CaO2 (calcium dioxide) [No. 15]; r²SCAN0; calculated minimum direct band gap 6.86 eV; D_calc 3.25 g/cm³; vs experiment: CaO2 (I4/mmm): density 3.23 g/cm³
WCo17Si6B3 [No. 38], ISPIN = 1; r²SCAN; D_calc 8.54 g/cm³; cohesion energy 5.11 eV atom⁻¹; DOS at EF 1.102 per eV per atom
Ca7Ti8SnO24 [Cm], no spin; HSE06; formation energy per atom -3.13 eV atom⁻¹
AuAl [No. 62]; r²SCAN; mean atomic volume 17.3 A^3/atom
Na3GeSe3 [P21/c]; r²SCAN+rVV10; formation energy per atom -1.03 eV atom⁻¹
SiSe (silicon monoselenide) [No. 36]; r²SCAN+rVV10; B0 30 GPa
Rh2WO6 [No. 136]; r²SCAN; formation energy per atom -1.54 eV atom⁻¹
Pt5Cu3 [No. 166]; r²SCAN; mean atomic volume 14.1 A^3/atom
Cd2ZnS3 [Cmc21]; r²SCAN+rVV10 (remark: no self-trapped carrier was found); self-trapping energy of the hole polaron 0.00 eV
La2SbTe3 [No. 129]; r²SCAN+rVV10; B0 58 GPa
Sr3Ni2In3 [C2/m], (100) surface; r²SCAN (remark: on the first side of (100), O next to Sr, H to In and Sr); activation barrier Ea for H2O(ads) dissociation calculated with the r2SCAN functional 0.29 eV; TS energy for H2O bond scission calculated with the r2SCAN meta-GGA -0.511 eV
ZnInGaS4 [No. 82]; r²SCAN+rVV10; B0 47 GPa
ZrNi4P2 [No. 136]; r²SCAN; calculated electronic band gap 0.00 eV
V6FeGa [Pm-3]; r²SCAN; elongation of the crystal's equilibrium form 1; equilibrium crystal shape (ECS) flatness 1; area fraction of the dominant facet family in the Wulff shape 32 %; mean specific surface energy of the Wulff polyhedron 2.643 J/m²; 5 nm particle formation energy 0.101 eV atom⁻¹; sphericity of the equilibrium crystal shape 0.98
Sr24MgIr7O48 [No. 2]; r²SCAN; calculated electronic band gap 0.00 eV
YFe4Ge2 [No. 136]; r²SCAN; D_calc 7.14 g/cm³; energy above the convex hull of competing phases 69 meV per atom; cohesion energy 4.64 eV atom⁻¹; DOS at EF 0.50 per eV per atom
KHo(CO3)2 [C2/c]; HSE06 (remark: 4f levels left out); calculated electronic band gap 6.28 eV
Ba3MoO6 [No. 148]; r²SCAN+rVV10; CBM effective mass 1.45 m_0
NaFe2As2 [No. 139]; r²SCAN; formation energy per atom -0.30 eV atom⁻¹
LiZnCl3 [No. 36]; r²SCAN; shear modulus μ 8 GPa; elastic modulus 19 GPa
CaAl(HAsO4)(AsO4)·2H2O [P21]; HSE06; calculated minimum direct band gap 5.88 eV
Sr3Ga2O6 [No. 139], Cu_{Ga}; the study of a defect (r²SCAN, against HSE06's band edges); defect formation energy at mid-gap under the most favorable growth conditions 0.56 eV
La4B6O15 [No. 15]; TASK; calculated difference between the minimum direct gap and the fundamental gap with the TASK functional 0.02 eV
MgNiO2 [No. 166]; r²SCAN+U; D_calc 5.18 g/cm³; energy above the convex hull of competing phases 10 meV per atom